Computed values

## Rb2Al2Se3S (P1)
HSE12s results
remark: doubtful: it includes the strain energy of another functional's geometry
energy of mixing from RbAlS2 and RbAlSe2 in the C2/c structure: 1.442 meV/atom